Calculated properties

Task: estimate the r2SCAN result for YMnSi in Pnma.
Answer: main component V_zz of the EFG tensor at Si 1.99 ×10²¹ V/m² and asymmetry parameter η of the Si EFG tensor 0.32

Task: estimate the r2SCAN+rVV10 result for Hg1 K1 Na1 Te2 in I4̄m2, tetragonal.
Answer: main component V_zz of the EFG tensor at K 0.27 ×10²¹ V/m², asymmetry parameter η of the K EFG tensor 0.00, absolute value of eQV_zz/h at the potassium nucleus 0.396 MHz, highest pure quadrupole resonance frequency of potassium 0.198 MHz, main component V_zz of the EFG tensor at Na -0.31 ×10²¹ V/m² and asymmetry parameter η of the Na EFG tensor 0.00

Q: What does r2SCAN+rVV10 give for La2PtSe in P63/mmc?
A: The main component V_zz of the EFG tensor at La is -8.67 ×10²¹ V/m², the asymmetry parameter η of the La EFG tensor is 0.00, the absolute value of eQV_zz/h at the lanthanum nucleus is 43.2 MHz, the highest pure quadrupole resonance frequency of lanthanum is 9.26 MHz, the main component V_zz of the EFG tensor at Se is 1.77 ×10²¹ V/m² and the asymmetry parameter η of the Se EFG tensor is 0.00.

Q: What does r2SCAN+rVV10 give for Ce1 Cs2 Cu2 Se4 in C2/m, monoclinic?
A: The main component V_zz of the EFG tensor at Cs is -8.93 ×10²¹ V/m², the asymmetry parameter η of the Cs EFG tensor is 0.02, the absolute value of eQV_zz/h at the cesium nucleus is 0.741 MHz, the highest pure quadrupole resonance frequency of cesium is 0.159 MHz, the main component V_zz of the EFG tensor at Cu is -1.29 ×10²¹ V/m² and the asymmetry parameter η of the Cu EFG tensor is 0.58.

Task: estimate the r2SCAN+rVV10 result for Cs1 Te2 Tl1 in I4/mcm, tetragonal.
Answer: main component V_zz of the EFG tensor at Cs 7.20 ×10²¹ V/m², asymmetry parameter η of the Cs EFG tensor 0.00, absolute value of eQV_zz/h at the cesium nucleus 0.597 MHz, highest pure quadrupole resonance frequency of cesium 0.128 MHz, main component V_zz of the EFG tensor at Tl -6.80 ×10²¹ V/m² and asymmetry parameter η of the Tl EFG tensor 0.00

Q: What does r2SCAN+rVV10 give for C₇H₉CuIN in C2/c, monoclinic?
A: The main component V_zz of the EFG tensor at N is -6.86 ×10²¹ V/m², the asymmetry parameter η of the N EFG tensor is 0.27, the absolute value of eQV_zz/h at the nitrogen nucleus is 3.39 MHz, the highest pure quadrupole resonance frequency of nitrogen is 2.77 MHz, the main component V_zz of the EFG tensor at Cu is -5.94 ×10²¹ V/m² and the asymmetry parameter η of the Cu EFG tensor is 0.30.

Task: estimate the r2SCAN+rVV10 result for BaAgAs in I41md.
Answer: main component V_zz of the EFG tensor at As -12.9 ×10²¹ V/m², asymmetry parameter η of the As EFG tensor 0.05, absolute value of eQV_zz/h at the arsenic nucleus 97.2 MHz and highest pure quadrupole resonance frequency of arsenic 48.6 MHz

Q: What does r2SCAN+rVV10 give for Cd1 Cs2 Np3 S8 in Cm, monoclinic?
A: The main component V_zz of the EFG tensor at Cd is -6.69 ×10²¹ V/m² and the asymmetry parameter η of the Cd EFG tensor is 0.94.

Task: estimate the r2SCAN+rVV10 result for As1 La1 Se1 Y1 in R3m, rhombohedral.
Answer: main component V_zz of the EFG tensor at La -0.41 ×10²¹ V/m², asymmetry parameter η of the La EFG tensor 0.00, absolute value of eQV_zz/h at the lanthanum nucleus 2.06 MHz, highest pure quadrupole resonance frequency of lanthanum 0.442 MHz, main component V_zz of the EFG tensor at Y 0.53 ×10²¹ V/m² and asymmetry parameter η of the Y EFG tensor 0.00

Task: estimate the r2SCAN result for Cu3 Ni4 Si1 in I4/mmm, tetragonal.
Answer: main component V_zz of the EFG tensor at Ni -3.26 ×10²¹ V/m², asymmetry parameter η of the Ni EFG tensor 0.04, absolute value of eQV_zz/h at the nickel nucleus 12.8 MHz, highest pure quadrupole resonance frequency of nickel 6.38 MHz, main component V_zz of the EFG tensor at Si -0.75 ×10²¹ V/m² and asymmetry parameter η of the Si EFG tensor 0.00

Q: What does r2SCAN+rVV10 give for Bi2 Ce1 Rb3 Se6 in C2/m, monoclinic?
A: The main component V_zz of the EFG tensor at Bi is -2.77 ×10²¹ V/m², the asymmetry parameter η of the Bi EFG tensor is 0.00, the absolute value of eQV_zz/h at the bismuth nucleus is 28.2 MHz and the highest pure quadrupole resonance frequency of bismuth is 4.70 MHz.

Q: What does r2SCAN give for Eu1 H3 Pd1 in Pm3̄m, cubic?
A: The main component V_zz of the EFG tensor at Eu is 0.00 ×10²¹ V/m², the main component V_zz of the EFG tensor at Pd is 0.00 ×10²¹ V/m², the main component V_zz of the EFG tensor at H is 0.30 ×10²¹ V/m², the asymmetry parameter η of the H EFG tensor is 0.00, the absolute value of eQV_zz/h at the hydrogen nucleus is 0.021 MHz and the highest pure quadrupole resonance frequency of hydrogen is 0.015 MHz.